Simulation summary

optB88-vdW//rev-vdW-DF2 predicts that the CH3-covered Si-terminated (10-11) surface of hexagonal MoSi2 (1.07 nm² of surface per periodic cell) (remark: not checked against measurements; the surface itself rearranges; at best metastable in rev-vdW-DF2; may be far too high, as forms that rebuild the surface were set aside) has an average binding energy per adsorbate at 13.1 per nm², with negative meaning bound of -1.59 eV. optB88-vdW//rev-vdW-DF2 predicts that NH3 on CoSi2(110) with mixed Co/Si termination (1.21 nm² of surface per periodic cell) (remark: not checked against measurements; at best metastable in rev-vdW-DF2; the program warned about an electronic state) has an average binding energy per adsorbate at 6.6 per nm², with negative meaning bound of -0.41 eV.